Calculations on BaMg2S3 (Immm) with derived from r2SCAN and from the RPA on formation and cohesion (on r2SCAN's orbitals) yield a −ΔH_f/V from the RPA of 13.54 kJ/cm³.
With derived from r2SCAN+rVV10 and from the RPA on formation and cohesion (on r2SCAN's orbitals), we obtain for ordered Cd0.5Zn0.5Te (I-42d, no. 122) a −ΔH_f/V from the RPA of 2.95 kJ/cm³.
Calculations on Sc2Pt6B (R-3m) with derived from r2SCAN and from the RPA on formation and cohesion (on r2SCAN's orbitals) yield a −ΔH_f/V from the RPA of 10.26 kJ/cm³.